Calculated properties

At the BEEF-vdW level, rhombohedral calcium bismuth hafnium oxide CaBi2HfO6 (R3) (remark: doubtful) shows an orientationally averaged effective hole mass (harmonic average) of 2.879 m₀.
According to r²SCAN, Co2NiCdN (P4/mmm) has a density of 8.949 g/cm^3, a ⟨dNN⟩ of 2.070 angstrom, a lattice parameter a of 3.815 angstrom, a unit-cell parameter c of 3.862 angstrom and a ⟨dNN⟩ (Cd site, 12-fold coordination) of 2.709 angstrom.
At the HSE level, tetragonal silver copper indium selenide AgCu2InSe4 (I-42m) shows a mean atomic volume of 23.9 Å3/atom.
According to LDA (VWN), hexagonal hafnium nickel phosphide HfNiP (P6_3/mmc) has a near-Fermi-level density of states (DOS, window half-width ≈ 0.2 eV) of 0.533 states/eV per atom.
At the DFT-LDA level, tetragonal niobium arsenide NbAs (I4_1md) (-1% equibiaxial strain in (110)) shows a frequency of the lowest Γ-point optical mode (negative values denote imaginary frequencies) of 153.6 cm-1.
At the HSE level, monoclinic lithium vanadium selenide LiVSe3 (Cm) shows a mean atomic volume of 26.1 Å3/atom.
At the GGA-PBEsol level, tetragonal Mg-W-Rh compound MgWRh2 (P4/mmm) (+4.5% equibiaxial strain in (100)) (remark: without LO-TO splitting) shows a highest optical phonon frequency at Γ of 228 cm-1.
At the GGA-PBEsol level, cubic cesium potassium iridium hydride Cs2KIrH6 (Fm-3m) shows an isotropic shear modulus μ (Hill approximation) of 12.84 GPa, an isotropic Young's modulus in the Voigt–Reuss–Hill (VRH) scheme of 32.89 GPa, an elastic stiffness constant C11 of 38.07 GPa, an elastic stiffness constant C12 of 18.43 GPa and an elastic stiffness constant C44 of 15.37 GPa.
At the DFT-LDA level, rhombohedral Pb2Sn2S3Se (R-3m) ([0001] axis strained uniaxially by -4.5%) shows a frequency of the lowest Γ-point optical mode (negative values denote imaginary frequencies) of -32.65 cm-1.
According to SCAN, cubic Zr-Nb-Mo-Ir compound ZrNbMoIr (F-43m) has a near-Fermi-level density of states (DOS, window half-width ≈ 0.2 eV) of 0.379 states/eV per atom and an avg. Fermi velocity vF of 3.838 10⁵ m/s.
At the r²SCAN level, Cu2AuAsSe4 (I-42m) shows a density of 6.561 g/cm^3, a ⟨dNN⟩ of 2.424 angstrom, a lattice parameter a of 5.744 angstrom, a unit-cell parameter c of 10.96 angstrom, an average distance from Cu to its 4 nearest neighbors of 2.394 angstrom and an average distance from Au to its 4 nearest neighbors of 2.586 angstrom.
At the PBEsol+DMFT level, Z-phase TaCrN (P4/nmm) shows a largest lasting magnetic moment of any d shell in the paramagnetic regime of 0.017 μ_B, a largest instantaneous d-shell magnetic moment of 1.873 μ_B and a ratio of the quasiparticle effective mass to the band mass of 1.196.
According to r²SCAN, rhombohedral CsBrF6 (R-3m) ((11-20) biaxial strain, ε∥ = +2.25%, ε⊥ = 0) has a frequency of the lowest Γ-point optical mode (negative values denote imaginary frequencies) of 30.03 cm-1.
According to DFT-LDA, AlB2-type YSi2 has a near-Fermi-level density of states (DOS, window half-width ≈ 0.2 eV) of 0.582 states/eV per atom and an avg. Fermi velocity vF of 7.000 10⁵ m/s.
According to HSE, rhombohedral B2PSb (R3m) ([0001] axis strained uniaxially by +1%) has a computed Eg (direct) of 1.753 eV.
At the r²SCAN level, trigonal lanthanum zinc arsenide LaZnAs (P3m1) shows a ΔHf of -1.01 eV per atom.
According to GGA-PBEsol, cubic magnesium cobalt platinum antimonide Mg4CoPt3Sb4 (P-43m) has a computed energy band gap of 0.00 eV.
According to GGA-PBEsol, tetragonal titanium zirconium vanadium germanide Ti2ZrVGe2 (P-4m2) (remark: without LO-TO splitting) has a highest optical phonon frequency at Γ of 321 cm-1.
At the PET-OMAD-S (machine-learned potential) level, monoclinic NaAgAl2S2Te2 (C2) (remark: doubtful: the cell and its end members may not have kept one structure) shows an E_mix (ref. AgAlSTe and NaAlSTe, both I212121) of 3.804 meV/atom.
According to DFT-LDA, TaNi2Ga (P4/mmm) has a near-Fermi-level density of states (DOS, window half-width ≈ 0.2 eV) of 0.638 states/eV per atom and an avg. Fermi velocity vF of 5.013 10⁵ m/s.
According to DFT-LDA, tetragonal Fe-Pt-Pd compound Fe2PtPd (P4/mmm) (+0.8% equibiaxial strain in (001)) has a near-Fermi-level density of states (DOS, window half-width ≈ 0.2 eV) of 0.726 states/eV per atom, an avg. Fermi velocity vF of 4.105 10⁵ m/s, a spin polarisation near the Fermi level of -29.84 %, a highest spin moment of any atom of 2.721 μ_B, an E_strained − E_unstrained of 1.474 meV/atom and a mean biaxial stress (tension positive) of 2.323 GPa.
According to r²SCAN, monoclinic Cd2Zn2STe2Se (Pm) has a mean atomic volume of 27.8 Å3/atom.
At the PET-OMAD-S (machine-learned potential) level, rhombohedral Ga2AlBN4 (R3m) shows a ΔHf of -0.76 eV per atom.
At the r²SCAN level, cubic Mg-Hf-Zn compound MgHfZn2 (Fm-3m) shows an electron-phonon mass enhancement parameter λ of 0.210 and an electron mean free path λ (300 K) of 15.02 nm.